{"formula": "rhombohedral SrHgO2", "sg": "R-3m", "xc": "a fit to the RPA's screening (on r2SCAN's bands)", "range-separation parameter μ [Å⁻¹]": 1.30}
{"formula": "orthorhombic CsNaCaI3Br", "sg": "Cmc2_1", "xc": "a fit to the RPA's screening (on r2SCAN's bands)", "range-separation parameter μ [Å⁻¹]": 1.14}
{"formula": "zincblende AlN", "xc": "a fit to the RPA's screening (on r2SCAN's bands)", "range-separation parameter μ [Å⁻¹]": 1.38}
{"formula": "cristobalite-type BAsO4", "sg": "I-4", "xc": "a fit to the RPA's screening (on r2SCAN's bands)", "range-separation parameter μ [Å⁻¹]": 1.41}
{"formula": "cubic Cs4PbSi3", "sg": "P-43n", "xc": "a fit to the RPA's screening (on r2SCAN's bands)", "range-separation parameter μ [Å⁻¹]": 1.06}
{"formula": "rhombohedral Sr2ZrTi(BO3)4", "sg": "R-3", "xc": "a fit to the RPA's screening (on r2SCAN's bands)", "range-separation parameter μ [Å⁻¹]": 1.40}
{"formula": "tetragonal InGa2AlSb4", "sg": "P-42m", "xc": "a fit to the RPA's screening (on r2SCAN's bands)", "range-separation parameter μ [Å⁻¹]": 1.14}
{"formula": "hexagonal AlBO3", "sg": "P6_322", "xc": "a fit to the RPA's screening (on r2SCAN's bands)", "range-separation parameter μ [Å⁻¹]": 1.53}